formula	space group	case	theory	remark	result
monoclinic (P21/c) HfO2 with Al on 12.5% of the cation sites and Mo on 6.25% of the cation sites	-	stress-free, one quasi-random Hf26Al4Mo2O64 cell	HSE06 on r²SCAN+rVV10 geometries	not checked against measurements	theoretical band gap E_g (counting any defect levels) 3.13 eV
zinc-blende ZnSe	F-43m	In on Zn's site next to a vacancy of Se, charge +1, atom: Se with 3 Zn at 2.43 to 2.47 Å and 1 In at 2.84 Å, 2.8 Å from the defect	r2SCAN	-	QTAIM atomic charge of Se in the ground state -0.82 e; Se Bader charge variation ΔQ with respect to the perfect lattice -0.02 e
clean Ir(111)	-	band of the rock of CH3 bonded to Si (the highest in wavenumber of 3 such; 3 modes per cell) at the reacting site before the step SiMe3* → SiMe2* + Me* (earlier: SiMe3(NMe2) dissociates at its bond to NMe2), 1.0 nm² cell	PBEsol	not checked against measurements	infrared band strength per cell for out-of-plane polarisation 47 km/mol
surface reaction HCOOH* → HCO* + OH* on the (10-15) facet of Ru precovered with 1.2 1,3-CHD nm⁻²	-	1.69 nm² cell, chd: 1,3-cyclohexadiene	harmonic transition-state theory on optB88-vdW//rev-vdW-DF2	the same calculation in rev-vdW-DF2 missed its lab check on clean surfaces' barriers; any barrier to entering the layer is left out	log10(s_r) at 300 °C, with s_r the reactive sticking coefficient without blocking by the layer 0.0